Calculated properties

Task: estimate the r2SCAN+rVV10 fit to orders, Monte Carlo result for CrIS in No. 131 (transition: Curie).
Answer: Curie temperature from energy mapping 128 K

Task: estimate the r2SCAN+U fit to orders, Monte Carlo result for AgIMnO$_{6}$ in No. 149 (transition: Curie).
Answer: Curie temperature from energy mapping 29 K